crystal, symmetry, system, theory, remark, N(E) within ~0.4 eV of E_F [states/eV per atom]
monoclinic Au3InBi2, #12, "zinc substitutional on indium, 1 out of 6", HISS, doubtful, 0.277